Calculated properties

Crystal & System & Theory & Remark & Core-level Rh 3d5/2 binding energy (from the Fermi level, calibrated to one measured line) [eV] & Core-level Rh 3d5/2 binding-energy shift (relative to the substrate's own line) [eV] \\
\hline
bare Rh(111) surface & surface Rh atom (bonded to 9 Rh, and to S of the adsorbate; 0.1 Å above the adsorbate-free surface's top heavy atom; one of 2 alike) beside intact adsorbed BuSH, areal coverage of 1.01 per square nanometer & RPBE ΔSCF on r2SCAN+rVV10 geometries & its lab check passed, but had no case like this; at best metastable, as a reacted form is lower & 307.05 & -0.17 \\